First-principles data

Crystal, Space group, System, Method, Remark, Result
"(NH2 + H)/GaN(10-10) (one Ga-NH2 bond per top Ga, one N-H bond per top N)", -, "Cl atom (bonded to Mo; Cl-Mo 2.32 Å) of intact adsorbed MoO2Cl2, coverage 1.01 × 10¹⁴ cm⁻²", r2SCAN on r2SCAN+rVV10 geometries, -, "ground-state QTAIM charge of Cl -0.53 e; final-state Bader charge of Cl, including the core-hole charge 0.10 e; Bader electrons gained by the adsorbate upon core-hole creation (overestimates the charge transfer) 0.22"
bare alpha-Al2O3 (0001), -, "Cl atom (bonded to Ga, and to Al of the surface; one of 3 alike) of intact adsorbed GaCl3, coverage 0.73 × 10¹⁴ cm⁻²", r2SCAN on r2SCAN+rVV10 geometries, -, "ground-state QTAIM charge of Cl -0.70 e; final-state Bader charge of Cl, including the core-hole charge 0.03 e; Bader electrons gained by the adsorbate upon core-hole creation (overestimates the charge transfer) 0.21"
TiN(100) (clean surface), -, "Cl atom (in Cl4W; bonded to W, and to Ti of the surface; one of 4 alike) of the adsorbed product of the step WCl5 → WCl4* + Cl*, coverage 0.86 × 10¹⁴ cm⁻²", r2SCAN on r2SCAN+rVV10 geometries, may be in another magnetic state; the product may have lower forms, "ground-state QTAIM charge of Cl -0.63 e; final-state Bader charge of Cl, including the core-hole charge -0.05 e; Bader electrons gained by the adsorbate upon core-hole creation (overestimates the charge transfer) 0.73; max–min spread in initial-state Cl 2p3/2 chemical shifts among like atoms 0.19 eV"
VN, P-6m2, "interstitial Cl, most stable site, Cl takes a site of N and pushes that atom out, Cl next to 6 V and 9 N, host N displaced off the lattice sites", r2SCAN, -, q_Bader(Cl) -0.89 e; Bader atomic volume of chlorine 12.4 Å^3
α-cristobalite SiO2(101) with 2.4 OSiMe3 and 2.4 OH per nm², -, "Cl atom (bonded to Nb; Cl-Nb 2.32 Å; one of 4 alike) of intact adsorbed NbCl5, coverage 0.61 per nm²", r2SCAN on r2SCAN+rVV10 geometries, one of several forms of this termination, "ground-state QTAIM charge of Cl -0.48 e; final-state Bader charge of Cl, including the core-hole charge 0.08 e; Bader electrons gained by the adsorbate upon core-hole creation (overestimates the charge transfer) 0.13; max–min spread in initial-state Cl 2p3/2 chemical shifts among like atoms 0.22 eV"
clean m-HfO2(001), -, "Cl atom (bonded to O of the surface) of reacted Cl2 (split into Cl (on Hf) and Cl (on O)), coverage 0.95 × 10¹⁴ cm⁻²", r2SCAN on r2SCAN+rVV10 geometries, "the surface is metastable, as it has a lower form; other products may be lower", ground-state QTAIM charge of Cl 0.17 e
beta-Ga2O3 (010) (clean surface), -, "Cl atom (bonded to 2 Ga of the surface) of reacted SiHCl3 (split into Cl2HSi (on Ga and O) and Cl (on Ga)), coverage 0.73 × 10¹⁴ cm⁻²", r2SCAN on r2SCAN+rVV10 geometries, "the surface is metastable, as it has a lower form; other products may be lower", "ground-state QTAIM charge of Cl -0.56 e; final-state Bader charge of Cl, including the core-hole charge 0.09 e; Bader electrons gained by the adsorbate upon core-hole creation (overestimates the charge transfer) 0.32"
AlN(10-10) (clean surface), -, "Cl atom (in Cl3Si; bonded to Si; Cl-Si 2.02 Å; one of 2 alike) of the adsorbed product of the step Si2Cl6 → SiCl3* + SiCl3* (SiCl3 = trichlorosilyl), coverage 1.08 × 10¹⁴ cm⁻²", r2SCAN on r2SCAN+rVV10 geometries, the product may have lower forms, "ground-state QTAIM charge of Cl -0.73 e; final-state Bader charge of Cl, including the core-hole charge 0.01 e; Bader electrons gained by the adsorbate upon core-hole creation (overestimates the charge transfer) 0.18; max–min spread in initial-state Cl 2p3/2 chemical shifts among like atoms 0.11 eV"
fluorinated wurtzite-phase ZnO(10-10) carrying 11.9 F/nm², -, "Cl atom (bonded to Hf; Cl-Hf 2.41 Å) of intact adsorbed HfCl4, coverage 0.75 × 10¹⁴ cm⁻²", r2SCAN on r2SCAN+rVV10 geometries, "the surface is metastable, as it has a lower form; at best metastable, as a reacted form is lower; a bond of the surface opens", "ground-state QTAIM charge of Cl -0.63 e; final-state Bader charge of Cl, including the core-hole charge 0.06 e; Bader electrons gained by the adsorbate upon core-hole creation (overestimates the charge transfer) 0.22"